DFT results

- In2AlSbAs2 (I-4m2): DFT-PBE (remark: without LO-TO splitting) highest Γ-point phonon frequency 315 1/cm